{"compound": "hexagonal Ca-Ag-Bi compound CaAgBi(10-10) surface", "space_group": "P6_3mc, hexagonal", "system": "4.2-Å-thick slab", "method": "DFT-LDA", "electron affinity [eV]": 3.9}
{"compound": "orthorhombic Pt2GeSn(1 0 0) surface", "space_group": "Pmmn, orthorhombic", "system": "4.0-Å-thick slab", "method": "r²SCAN+SOC", "density of states within about 0.2 eV of the Fermi level [states/eV per atom]": 0.565}
{"compound": "La2GeI2", "system": "substitutional Br impurity at the I site (BrI) in a sheet, 1-in-14 replacement", "method": "r2SCAN meta-GGA", "substitution energy [eV]": -0.6}
{"compound": "hexagonal Cu-Al compound Cu11Al(10-10) surface", "space_group": "P-62m, hexagonal", "system": "7.6-Å-thick slab", "method": "HSE06 hybrid DFT", "remark": "doubtful", "density of states within about 0.2 eV of the Fermi level [states/eV per atom]": 0.270}
{"compound": "tetragonal Zr-Nb compound Zr2Nb", "space_group": "P4/nmm, tetragonal", "method": "DFT (PBEsol)", "volume [Å³/atom]": 21}
{"compound": "Ge2Bi2Se5", "space_group": "P-3m1", "system": "sheet, 1 layer", "method": "rSCAN", "ionization potential [eV]": 5.7}
{"compound": "hexagonal tantalum vanadium nitride Ta3VN4(11-20) surface", "space_group": "P-6m2, hexagonal", "system": "7.2-Å-thick slab", "method": "PBEsol+DMFT", "calculated band gap [eV]": 0.0}
{"compound": "tetragonal Ba-Pd-Cu-Ga compound BaPdCuGa2(1 1 0) surface", "space_group": "P4/nmm, tetragonal", "system": "6.5-Å-thick slab", "method": "DFT-LDA", "density of states within about 0.2 eV of the Fermi level [states/eV per atom]": 0.442}
{"compound": "rhombohedral Sr-La-Rh compound Sr2LaRh", "space_group": "R3m, rhombohedral", "method": "r2SCAN meta-GGA", "volume [Å³/atom]": 41}
{"compound": "Cu5Zn2Al", "system": "(100) film, about 7 Å thick ({110} on the underlying tetragonal axes), with Sn for the outermost Al", "method": "GAM", "remark": "doubtful", "density of states within about 0.2 eV of the Fermi level [states/eV per atom]": 0.355}
{"compound": "monoclinic calcium aluminum oxide CaAl2O4", "space_group": "P2_1/m, monoclinic", "system": "substitutional Pb impurity at the Al site (PbAl) (site 1 of 2), 1-in-8 replacement", "method": "revTPSS", "calculated gap between filled and empty levels [eV]": 0.061}
{"compound": "TlMnAlF6", "space_group": "P312", "method": "MS1", "calculated widest gap near the Fermi level [eV]": 3.556, "calculated gap between filled and empty levels [eV]": 3.556}
{"compound": "tetragonal Nb-Ru-Pt compound NbRu2Pt", "space_group": "P4/mmm, tetragonal", "system": "substitutional Mo impurity at the Nb site (MoNb), 1-in-8 replacement", "method": "SOGGA", "remark": "doubtful: it includes the strain energy of another functional's geometry", "substitution energy [eV]": 0.9}
{"compound": "rhombohedral Ba-Ir-Ni-Zn compound BaIrNiZn", "space_group": "R3m, rhombohedral", "system": "substitutional Mg impurity at the Zn site (MgZn), 1-in-8 replacement", "method": "DFT-LDA", "density of states within about 0.4 eV of the Fermi level [states/eV per atom]": 0.750}
{"compound": "delafossite AgInO2", "space_group": "R-3m, rhombohedral", "system": "substitutional Tl impurity at the In site (TlIn), 1-in-7 replacement", "method": "rev-vdW-DF2", "remark": "doubtful: it includes the strain energy of another functional's geometry", "substitution energy [eV]": 2.5}
{"compound": "monoclinic TiSn3SAsSe6", "space_group": "Pm, monoclinic", "system": "intermediate defect pair", "method": "rVV10", "shortest distance between the two As atoms [Å]": 3.795}